Computed values

compound; case; method; remark; isotropic Ge-73 hyperfine coupling of the atom with the most spin (charge state +1) [MHz]
Ge dangling bond (backed by two Ge and one Si) with added SH near the interface of SiO2 on relaxed Si0.25Ge0.75(001); 0.5 angstroms inside the Si₀.₂₅Ge₀.₇₅ from interface 2; HSE06 hybrid DFT; "one site in one model; the passivant also bonds to other atoms; its rebonding leaves an atom further out short of a bond; its depth differs with its charge; this method missed its lab check"; -142.0
Ga dangling bond with three N back-bonds where Ge replaces the Ga, near the SiO₂/Al₀.₂₅Ga₀.₇₅N interface on the polar faces; site in Al₀.₂₅Ga₀.₇₅N, distance to interface 1 = 0.6 Å, Al₀.₂₅Ga₀.₇₅N(0001) metal face next to SiO₂; HSE06 hybrid DFT; "one site in one model; this method missed its lab check"; -476.6